Computed values

r²SCAN predicts that Cu2HgGeTe2S2 [No. 5] has a calculated energy gap of 0.06 eV.
r2SCAN+D4 predicts that Hf2Se3S3 [No. 6] has a calculated energy gap of 0.89 eV.